First-principles data

compound & space group & system & theory & calculated VBM–CBM gap [eV] & measured \\
\hline
Ta2MoMn & P4/mmm & (110) surface, 4.4 Å film & hybrid DFT (HSE06) & 0.0 & - \\
CoTi & Pnma & - & DFT (PBEsol) & 0.0 & CoTi (Pm-3m): band gap = 0 eV (a metal, no gap) \\
TaW3 & Immm & (010) surface, 9.0 Å film & hybrid DFT (HSE06) & 0.0 & - \\
CeCoGeH & P4/nmm & (101) surface, 10.4 Å film & HISS & 0.0 & - \\
MoV & P4/nmm & (100) face, 12.2 Å thick film & hybrid DFT (HSE06) & 0.0 & - \\
CoCu2Ni & R3m & (11-20) face, 3.7 Å thick film & HISS & 0.0 & - \\
SrMnRhGe2 & - & (100) film, about 8 Å thick, with Ti for the outermost Mn & hybrid DFT (HSE06) & 0.0 & - \\
NbSe6Zr2 & C2/m & two-dimensional crystal, thickness 1 layer & rVV10 & 0.0 & - \\
SrTeO4 & Pbcn & (001) surface, 7.6 Å film & DFT (PBEsol) & 2.1 & - \\
Sr2NbO4 & I4/mmm & (100) surface, 8.0 Å film & DFT (r2SCAN) & 0.0 & - \\
BiAlO3 & - & (001) film, about 10 Å thick (on the ordered crystal's own axes) & HISS+SOC & 3.0 & - \\
CsFS2Th & P2_1/m & - & v2-sregTM & 3.2 & - \\